First-principles data

With r²SCAN, we obtain for LaIrAl4 (space group Cmcm) a volume of 19.5 Å³ per atom.
Calculations on Y3CoNi3 (space group C2/m) with r²SCAN yield a volume of 19.0 Å³ per atom.